DFT results

Task: estimate the r²SCAN result for an O atom (bonded to 1 Ga and 2 Zn; 3.83 Å from the defect) at an O vacancy holding two H (charge +2; as one H on metal and a hydroxyl; the missing O was bonded to 3 Ga; nearest metals Ga at 1.6 Å, Ga at 2.1 Å, Ga at 2.7 Å, Ga at 2.9 Å and In at 3.4 Å) in melt-quenched amorphous InGaZnO4 (quench rate 3 K/ps) (remark: such values missed their lab check; a learned potential made the glass; includes a lasting rearrangement of the glass; the sign means little, as η is near 1).
Answer: quadrupole coupling C_Q of ¹⁷O -4.39 MHz and field-gradient asymmetry η 0.98